Computed values

InP (indium phosphide), Ti-on-In substitution (TiIn), spin-polarized, total moment 0 μB at charge state +1 and 1 μB at charge state 0 by r2SCAN + one-dimensional multiphonon theory with HSE06 coupling (remark: depends on where the coupling is taken; such values missed their lab check badly, and real capture can be far faster) -> hole capture cross section by direct multiphonon emission at 300 K for the defect in charge state 0 7.6e-24 cm²